Calculated properties

Formula; Symmetry; Case; Theory; Result
Ba2MnMoO6; Fm-3m; ε_biax = +3% in the (001) plane; MACE-MPA-0+D3(BJ) (machine-learned potential); "energy relative to the unstrained cell 12.82 meV/atom; mean in-plane stress, positive in tension 4.765 GPa"
ordered WS1.5Se0.5; Cm; [010] axis strained uniaxially by -1%; MACE-MPA-0+D3(BJ) (machine-learned potential); "energy relative to the unstrained cell 1.339 meV/atom; uniaxial stress, positive in tension -2.365 GPa"